Calculated properties

amorphous SiBCN with 8% H (modelled as Si28B24N54C8H10), reaction Si-N + H2 → Si-H + H-N of one molecule with one Si-N bond, at one 1.75 Å bond picked as typical, with the attacked Si bonded to 4 N, and the leaving N to 1 B and 2 Si at angles of 109° and 129° to the bond
functional: r²SCAN+rVV10
remark: the glass is a bond-switching model; this glass's gap and easiest reactions may be those of defects
calculated HOMO–LUMO gap at Γ of the initial molecule-free cell: 2.74 eV
calculated Eg (supercell, Γ, pre-reaction complex): 2.76 eV

vitreous Al₂SiO₅, reaction Si-O + HF → Si-F + H-O of one molecule with one Si-O bond, at one 1.58 Å bond picked for a low transition state, with the attacked Si bonded to 4 O, and the leaving O to 1 Si and 1 Al at an angle of 142° to the bond
functional: PBE0-D3(BJ) on r²SCAN+rVV10 geometries
remark: a learned potential made the glass; the attacked bond doesn't fully break
calculated zone-center band gap of the reacted supercell: 6.48 eV

amorphous Al2O3, reaction Al-O + CH3OH → Al-OCH3 + H-O of one molecule with one Al-O bond, at one 1.72 Å bond picked for a low product, with the attacked Al bonded to 4 O, and the leaving O to 3 Al at angles of 127° and 148° to the bond
functional: PBE0-D3(BJ) on r²SCAN+rVV10 geometries
remark: a learned potential made the glass
calculated HOMO–LUMO gap at Γ of the initial molecule-free cell: 6.23 eV

amorphous SiO₂ containing one OH for every six silicon atoms (simulated as Si₃₆O₇₅H₆), reaction Si-O + NH3 → Si-NH2 + H-O of one molecule with one Si-O bond, at one 1.61 Å bond picked as typical, with the attacked Si bonded to 4 O, and the leaving O to 2 Si at an angle of 134° to the bond
functional: r²SCAN+rVV10
remark: the glass is a bond-switching model
calculated HOMO–LUMO gap at Γ of the initial molecule-free cell: 6.12 eV
calculated Eg (supercell, Γ, pre-reaction complex): 4.29 eV
calculated Γ-point band gap of the cell at the transition state: 4.50 eV
calculated zone-center band gap of the reacted supercell: 4.48 eV